Calculated properties

| crystal | symmetry | case | functional | remark | γ_surf [J/m²] |
|---|---|---|---|---|---|
| AuSn2 | I4/mmm | (001) surface, 6.5 Å film | GGA-PBEsol | - | 0.4 |
| Pb2SnSe3 | I4/mmm | (100) surface, 8.6 Å film | GGA-PBEsol | - | 0.3 |
| ScAgGe(10-10) slab | P-62m, No. 189 | film 3.9 angstroms in thickness | rev-vdW-DF2 | doubtful: it includes the strain energy of another functional's geometry | 1.4 |
| FeNi2(001) slab | P2/m, No. 10 | film 6.0 angstroms in thickness | PET-OMat-S (machine-learned potential) | - | 2.2 |
| L12 Fe3Pd | Pm-3m | (111) surface, 6.5 Å film | GGA-PBE | - | 1.8 |
| AlB2P2As(11-20) slab | P3m1, No. 156 | film 7.0 angstroms in thickness | PBE+D3(BJ) | doubtful: it includes the strain energy of another functional's geometry | 1.2 |
| LaBiOSe2 | P4/nmm | (100) surface, 4.1 Å film | PET-OMat-S (machine-learned potential) | - | 0.3 |
| ilmenite KSbO3(10-11) slab | - | film 9.1 angstroms in thickness | SevenNet-l3i5+D3(BJ) (machine-learned potential) | - | 0.9 |
| LiCa4GaAs4(010) slab | Cm, No. 8 | film 8.5 angstroms in thickness | PBE+D3(BJ) | doubtful: it includes the strain energy of another functional's geometry | 1.1 |
| Zr2NbC2N(10-10) slab | P-3m1, No. 164 | film 5.6 angstroms in thickness | r²SCAN+SOC | doubtful: it includes the strain energy of another functional's geometry | 3.5 |
| Cs2TeI6 | Fm-3m | (111) surface, 13.4 Å film | LDA | doubtful: it includes the strain energy of another functional's geometry | 0.1 |
| Mg4CdO5(010) slab | Immm, No. 71 | film 6.5 angstroms in thickness | LDA | - | 1.0 |